DFT results

When PdIn2Te3 (No. 164) is calculated with r2SCAN, the ΔE_f is -0.36 eV per atom.
When CaCu2Al2 (I4/mmm) is calculated with PBEsol, the ΔE_f is -0.27 eV per atom.
When CsCaAuHg3 (P21/m) is calculated with r2SCAN, the ΔE_f is -0.45 eV per atom.
When vacancy-ordered double perovskite Cs2PdBr6 (Fm-3m) is calculated with HSE06+D3, the ΔE_f is -1.15 eV per atom.
When Sc2Zr3O9 (No. 2) is calculated with r2SCAN, the ΔE_f is -3.73 eV per atom.
We ran r2SCAN on Ba3AlSb3 (Cmce) and found that its ΔE_f is -1.14 eV per atom.
We ran r²SCAN+rVV10 on ZnAl2Te (No. 123) and found that its ΔE_f is 0.32 eV per atom.
We ran r2SCAN on GeNbS4 (No. 164) and found that its ΔE_f is -0.71 eV per atom.
We ran PBEsol on Pt3SiH3 (No. 164) and found that its ΔE_f is -0.15 eV per atom.
When scandium thiophosphate (No. 12) is calculated with r²SCAN+D4, the ΔE_f is -1.08 eV per atom.
When MgSn3SbTe3 (No. 221) is calculated with r2SCAN, the ΔE_f is -0.34 eV per atom.
When Lu2Y3Si3 (No. 193) is calculated with r2SCAN, the ΔE_f is -0.78 eV per atom.
When KGe (Cmcm) is calculated with r2SCAN, the ΔE_f is -0.19 eV per atom.
When RuPS (P21/c) is calculated with r2SCAN, the ΔE_f is -0.69 eV per atom.
We ran r2SCAN on LaNiPb (No. 194) and found that its ΔE_f is -0.44 eV per atom.
We ran r²SCAN+rVV10 on Nb2NS2 (P-3m1) and found that its ΔE_f is -1.24 eV per atom.
We ran r²SCAN+U on Sr2CoTaO6 (No. 225) and found that its ΔE_f is -2.87 eV per atom.
We ran r²SCAN+rVV10 on radium iodide (No. 225) and found that its ΔE_f is -2.03 eV per atom.
We ran r2SCAN on Ba(N3)I (No. 129) and found that its ΔE_f is -0.80 eV per atom.
We ran HSE06+D3 on MoTeS (No. 186) and found that its ΔE_f is -0.61 eV per atom.
We ran HSE06 on NaSrSb (No. 62) and found that its ΔE_f is -0.95 eV per atom.
Measurements on VO(PO4) (phase not stated) find a formation enthalpy of -1658.5 kJ/mol (298 K). When vanadium oxyphosphate (No. 12) is calculated with r²SCAN+rVV10, the ΔE_f is -2.43 eV per atom.
When AuBe (Pm-3m) is calculated with r2SCAN, the ΔE_f is -0.10 eV per atom.
When Li2MgSiS4 (Pnma) is calculated with r2SCAN, the ΔE_f is -1.32 eV per atom.
When Ti2SnAs (P-6m2) is calculated with PBEsol, the ΔE_f is -0.63 eV per atom.
We ran r2SCAN on YCdSi (I4/mmm) and found that its ΔE_f is -0.55 eV per atom.
We ran r²SCAN+rVV10 on Pb3Sb2Te6 (No. 12) and found that its ΔE_f is -0.30 eV per atom.
We ran r2SCAN on TiGa2 (No. 65) and found that its ΔE_f is -0.48 eV per atom.
We ran r²SCAN+rVV10 on ScPtP (No. 186) and found that its ΔE_f is -1.32 eV per atom.
When UOI4 (I4/m) is calculated with r²SCAN+D4, the ΔE_f is -1.33 eV per atom.
We ran PBEsol on MoZn9 (No. 166) and found that its ΔE_f is 0.04 eV per atom.
When copper thiophosphate (No. 31) is calculated with HSE06, the ΔE_f is -0.40 eV per atom.